DFT results

* hexagonal RbBrCl₂ in P6₃/mmc, hexagonal: r2SCAN total (electronic + ionic) dielectric constant 5.8
* cubic Cs₂NaLuI₆ in Fm-3m, cubic: PBEsol+D3 (remark: doubtful: it includes the strain energy of another functional's geometry) ΔEf -1.77 eV atom⁻¹
* tetragonal silicon(IV) chloride in I-42m, tetragonal: rVV10 calculated Eg 5.06 eV
* cubic NbRuCu₄ in F-43m, cubic: PBEsol (remark: without LO-TO splitting) highest-frequency Γ mode without LO–TO splitting 401 1/cm
* tetragonal GdSnC in P4/nmm, tetragonal: MACE-MPA-0 (machine-learned potential) volume per atom 21.3 Å³/atom
* KAuCdS2 in P2/c: PBEsol volume per atom 25.3 Å³/atom
* orthorhombic Zr₃NbTi₄Ge₄ in Amm2, orthorhombic: PBEsol bulk modulus B0 144 GPa
* tetragonal BaAuZn₃ in I4mm, tetragonal: HISS (remark: doubtful: it relaxed to a cell whose proportions differ from the given one's by over 8%) average DOS within approximately ±0.2 eV of the Fermi level 0.444 states/eV per atom
* tetragonal Mg₃Zn₂O₅ in I4/mmm, tetragonal: PBEsol (remark: without LO-TO splitting) highest-frequency Γ mode without LO–TO splitting 608 1/cm
* Ti2ZrVGe2 in P-4m2, -1% biaxial strain in the (001) plane: r2SCAN average DOS within approximately ±0.2 eV of the Fermi level 0.837 states/eV per atom
* cubic La₃GaC in Pm-3m, cubic: HSE06 calculated Eg 0.00 eV
* TeSe3 in R-3c: PBEsol (remark: doubtful) average DOS within approximately ±0.2 eV of the Fermi level 0.519 states/eV per atom